Cu<sub>7</sub>Ag in Cmmm, neutral C interstitial defect, 32-atom simulation cell
functional: r2SCAN
density of states N(E) averaged over approximately E<sub>F</sub> ± 0.4 eV: 0.291 states/eV per atom

LaCo2BP in I4mm, neutral B-on-P antisite, 25-atom cell
functional: r2SCAN
density of states N(E) averaged over approximately E<sub>F</sub> ± 0.4 eV: 0.565 states/eV per atom

GaIrZr<sub>4</sub> in P4/mcc, neutral Zr vacancy, 24-atom simulation cell
functional: HISS
density of states N(E) averaged over approximately E<sub>F</sub> ± 0.4 eV: 0.813 states/eV per atom

VMoSi4 in Cmme
functional: BEEF-vdW
density of states N(E) averaged over approximately E<sub>F</sub> ± 0.4 eV: 0.324 states/eV per atom

ScHfZr2N in P2/m, Ti substituting for Zr, 1 in 12
functional: HISS
density of states N(E) averaged over approximately E<sub>F</sub> ± 0.4 eV: 0.637 states/eV per atom

AlGa<sub>2</sub>Rh<sub>4</sub>Y in R-3m, neutral antisite Al on the Rh sublattice (14-fold site), 32-atom simulation cell
functional: SOGGA
density of states N(E) averaged over approximately E<sub>F</sub> ± 0.4 eV: 0.423 states/eV per atom

Sn<sub>2</sub>Au<sub>2</sub>CaSr in P-3m1, Eu on the Sr site, 1 out of 6
functional: vdW-DF2
density of states N(E) averaged over approximately E<sub>F</sub> ± 0.4 eV: 0.561 states/eV per atom
spin polarization around the Fermi energy: 30.00 %
total spin magnetic moment of the cell: 6.88 μB
highest spin magnetic moment among all atomic sites: 6.560 μB

GaMg<sub>2</sub> in R32
functional: r2SCAN
remark: doubtful
density of states N(E) averaged over approximately E<sub>F</sub> ± 0.4 eV: 0.333 states/eV per atom

AuSb<sub>2</sub>F<sub>12</sub> in P-1, neutral F vacancy (site 6 of 6), 30-atom simulation cell
functional: r2SCAN+D3(BJ)
remark: doubtful: the average over energy may be far from the value at the Fermi level itself, and can even change the other way
density of states N(E) averaged over approximately E<sub>F</sub> ± 0.4 eV: 0.190 states/eV per atom

SnAl<sub>2</sub>La<sub>5</sub> in I4/mcm, neutral antisite Al on the Sn sublattice, 32-atom simulation cell
functional: r2SCAN+SOC
density of states N(E) averaged over approximately E<sub>F</sub> ± 0.4 eV: 1.019 states/eV per atom

Y<sub>5</sub>Te in P4/mmm, P on the Te site, 1 out of 4
functional: LDA
density of states N(E) averaged over approximately E<sub>F</sub> ± 0.4 eV: 1.402 states/eV per atom

NbHf<sub>2</sub>C<sub>3</sub> in P-3m1, neutral C vacancy (next to 3 Hf and 3 Nb), 24-atom simulation cell
functional: r2SCAN
density of states N(E) averaged over approximately E<sub>F</sub> ± 0.4 eV: 0.244 states/eV per atom

Pt<sub>2</sub>Ca<sub>2</sub>Ge in Fdd2, neutral Ge vacancy, 30-atom simulation cell
functional: HSE06
density of states N(E) averaged over approximately E<sub>F</sub> ± 0.4 eV: 0.288 states/eV per atom

WVSi<sub>4</sub> in P4/mmm
functional: r2SCAN-L
density of states N(E) averaged over approximately E<sub>F</sub> ± 0.4 eV: 0.303 states/eV per atom

V<sub>7</sub>Ta<sub>3</sub>Ge<sub>6</sub> in P-62m
functional: r2SCAN
density of states N(E) averaged over approximately E<sub>F</sub> ± 0.4 eV: 0.623 states/eV per atom

Hf10MoWCu4 in Cmmm
functional: LDA
density of states N(E) averaged over approximately E<sub>F</sub> ± 0.4 eV: 0.988 states/eV per atom

PtCo<sub>2</sub>Ir in P4/nmm
functional: r2SCAN
density of states N(E) averaged over approximately E<sub>F</sub> ± 0.4 eV: 0.912 states/eV per atom
spin polarization around the Fermi energy: -37.85 %
highest spin magnetic moment among all atomic sites: 2.100 μB

WMoRuNi in Pmmm
functional: r2SCAN
density of states N(E) averaged over approximately E<sub>F</sub> ± 0.4 eV: 0.604 states/eV per atom

TaHfC<sub>2</sub> in R-3m, neutral Hf vacancy, 28-atom simulation cell
functional: WC
density of states N(E) averaged over approximately E<sub>F</sub> ± 0.4 eV: 0.215 states/eV per atom

Ni<sub>2</sub>ZrSi<sub>2</sub> in Fmmm
functional: HSE06
density of states N(E) averaged over approximately E<sub>F</sub> ± 0.4 eV: 0.385 states/eV per atom

Ni2AuAgSn4 in C2/m
functional: r2SCAN+rVV10
density of states N(E) averaged over approximately E<sub>F</sub> ± 0.4 eV: 0.422 states/eV per atom

Sn<sub>3</sub>TaS<sub>8</sub> in P2/m, P on the S site (site 1 of 4), 1 out of 16
functional: rVV10
density of states N(E) averaged over approximately E<sub>F</sub> ± 0.4 eV: 0.375 states/eV per atom

ZrSi2 in P21/m
functional: mBEEF
density of states N(E) averaged over approximately E<sub>F</sub> ± 0.4 eV: 0.259 states/eV per atom

W<sub>7</sub>Ti in P-4m2, Ag on the Ti site, 1 out of 4
functional: vdW-DF3-opt1
density of states N(E) averaged over approximately E<sub>F</sub> ± 0.4 eV: 0.651 states/eV per atom

Sn<sub>3</sub>Zr<sub>5</sub>C in P6<sub>3</sub>/mcm, neutral antisite Sn on the Zr sublattice (8-fold site), 36-atom simulation cell
functional: HSE06
remark: doubtful: the average over energy may be far from the value at the Fermi level itself, and can even change the other way
density of states N(E) averaged over approximately E<sub>F</sub> ± 0.4 eV: 0.384 states/eV per atom

Al<sub>4</sub>Cu<sub>5</sub>Co in C2/m, neutral antisite Co on the Cu sublattice (next to 5 Al, 2 Co and 4 Cu), 30-atom simulation cell
functional: r2SCAN
density of states N(E) averaged over approximately E<sub>F</sub> ± 0.4 eV: 0.344 states/eV per atom
spin polarization around the Fermi energy: -23.30 %
total spin magnetic moment of the cell: 6.21 μB
highest spin magnetic moment among all atomic sites: 1.744 μB

L10 RhV, W on the vanadium site, 1 out of 16
functional: HSE06
density of states N(E) averaged over approximately E<sub>F</sub> ± 0.4 eV: 0.763 states/eV per atom

Ag<sub>2</sub>Au<sub>9</sub>Sr<sub>3</sub> in C2/m, Zn on the Au site (8-fold site), 1 out of 18
functional: r2SCAN
density of states N(E) averaged over approximately E<sub>F</sub> ± 0.4 eV: 0.276 states/eV per atom

MoZrTi<sub>2</sub>Te<sub>8</sub>, two-dimensional structure
functional: PBEsol
density of states N(E) averaged over approximately E<sub>F</sub> ± 0.4 eV: 0.597 states/eV per atom
spin polarization around the Fermi energy: -2.69 %
highest spin magnetic moment among all atomic sites: 0.610 μB

PdHf<sub>2</sub> in Fd-3m, neutral Hf vacancy (6-fold site), 24-atom simulation cell
functional: optB86b-vdW
density of states N(E) averaged over approximately E<sub>F</sub> ± 0.4 eV: 1.173 states/eV per atom

La5As4Sb in Immm
functional: HSE06
density of states N(E) averaged over approximately E<sub>F</sub> ± 0.4 eV: 0.074 states/eV per atom

Cu<sub>3</sub>AgLa<sub>2</sub>As<sub>4</sub> in P-4m2, neutral Cu vacancy (4-fold site), 30-atom simulation cell
functional: PBEsol
density of states N(E) averaged over approximately E<sub>F</sub> ± 0.4 eV: 0.215 states/eV per atom